Calculated properties

r2SCAN+rVV10 predicts that the band of the symmetric Hf-Cl stretch of Cl bonded to Hf (one mode per cell) at the reacting site after the step Zn-O-H* + HfCl4 → Zn-O-HfCl3* + HCl (earlier: ZnMe2 binds at O-H and loses Me as CH4, then H2O replaces the grafted group's Me with OH, releasing CH4) on hydroxylated (101) face of α-cristobalite SiO2 with 4.9 OH nm⁻² present as single silanols (1.6 nm² cell) (remark: the product may have lower forms; less sure, as it couples to atoms that were held) has a portion of the band attributable to the stated motion of 78 %.

r2SCAN+rVV10 gives the band of the bend of OH bonded to Si (3 modes per cell) at the reacting site before the step O-H* + HfCl4 → O-HfCl3* + HCl on β-Si3N4(0001) with 6.0 OH and 6.0 NH per nm² (1.5 nm² cell) a portion of the band attributable to the stated motion of 77 %.

r2SCAN+rVV10 predicts that the band of the rock of CH3 bonded to C (the 2nd highest in wavenumber of 3 such; one mode per cell) at the reacting site after the step O-AlMe(OiPr)* + H2O → O-Al(OH)(OiPr)* + CH4 (earlier: AlMe2(OiPr) monomer binds at O-H and loses Me as CH4) on amorphous InGaZnO4 with 6.9 OH per nm² (1.2 nm² cell) (remark: one small patch, and a learned potential made the glass; the product may have lower forms) has a portion of the band attributable to the stated motion of 77 %.

r2SCAN+rVV10 predicts that the band of the rock of CH3 bonded to O (mixed with the O-C stretch of CH3 bonded to O; 2 modes per cell) at the reacting site after the step Si-H* + Hf(MeCp)2Me(OMe) → Si-Hf(MeCp)2(OMe)* + CH4 on Si(100)-(2×1), with one H on each dimer atom (1.2 nm² cell) (remark: the product may have lower forms) has a portion of the band attributable to the stated motion of 72 %.

r2SCAN+rVV10 gives the band of the rock of CH3 bonded to Si (the highest in wavenumber of 3 such; 3 modes per cell) at the reacting site after the step O-H* + SiMe3(NMe2) → O-SiMe3* + HNMe2 on hydroxylated m-ZrO2(001) (7.5 μ-OH per nm²) (1.1 nm² cell) (remark: the product may have lower forms) a portion of the band attributable to the stated motion of 69 %.

r2SCAN+rVV10 predicts that the band of the symmetric La-F stretch of F bonded to two La (mixed with the antisymmetric La-F stretch of F bonded to four La; antisymmetric La-F stretch of F bonded to three La; one mode per cell) on fluorinated hexagonal La2O3(0001), with 15.0 F per nm² (1.2 nm² cell) (remark: one of several forms of this termination; less sure, as it couples to atoms that were held) has a portion of the band attributable to the stated motion of 28 %.

r2SCAN+rVV10 gives the band of the bend of CH bonded to two C and two Mo (mixed with the C-C stretch of CH bonded to two C and Mo; the highest in wavenumber of 7 such; one mode per cell) at the reacting site before the step C5H5* → C5H4* + H* (earlier: Cp is adsorbed alone) on bare Mo(110) (1.1 nm² cell) a portion of the band attributable to the stated motion of 64 %.